Calculated properties

The reaction Ga-O + CH3OH → Ga-OCH3 + H-O of one molecule with one Ga-O bond in amorphous InGaZnO4 (at one 1.84 Å bond picked for a low transition state, with the attacked Ga bonded to 4 O, and the leaving O to 3 Ga at angles of 114° and 152° to the bond) was studied in rev-vdW-DF2 on r2SCAN+rVV10 geometries (remark: not checked against measurements; a learned potential made the glass; the search is unsure in glasses with a metal), where its insertion energy of the intact molecule from the gas phase to a site beside the bond in the empty glass equals 0.77 eV. gaseous Ti(NMe2)3(OSiH3) (name: tris(dimethylamido)(siloxo)titanium) was studied in binary-encounter-Bethe (BEB) theory on G0W0 levels//ωB97X-D3(BJ) (remark: not checked against measurements), where its total electron-impact ionization cross section Q_ion(70 eV) equals 36.4 Å², its total electron-impact ionization cross section Q_ion(100 eV) equals 35.4 Å², its total electron-impact ionization cross section Q_ion(200 eV) equals 28.1 Å², its total electron-impact ionization cross section Q_ion(500 eV) equals 16.5 Å² and its total electron-impact ionization cross section Q_ion(1000 eV) equals 9.99 Å². Within ωB97M-V/SMD//B3LYP-D4 with 12 explicit outer waters and a learned potential's vibrations, the aqueous conversion of [Co(C6H4O7)(H2O)3]⁻ (octahedral, singlet, ligand bound by 1 alcohol O and 2 carboxyl O) to [Co(C6H5O7)(OH)(H2O)2]⁻ (octahedral, singlet, ligand bound by 1 alcohol O and 2 carboxyl O, protonated at carboxyl O) (balanced by liquid water; ligand, in any protonation state: citrate) (remark: not checked against measurements; unsure by about 10 kJ/mol) is found to have a ΔG°(25 °C) of 10.0 kJ/mol. Within PBE0-D3(BJ)/SMD//B3LYP-D4 with no outer waters and a literature proton hydration energy, aqueous-phase dissociation according to [La(C₆H₄O₂)(H₂O)₇]⁺ ⇄ H⁺ + [La(C₆H₄O₂)(OH)(H₂O)₄] + 2 H₂O (ligand, in any protonation state: catecholate) (remark: the same calculation in ωB97M-V/SMD missed its lab check; the method's mean absolute error on like measurements is 4.1 log units) is found to have an ionisation constant pKa at 25 °C of 13.4.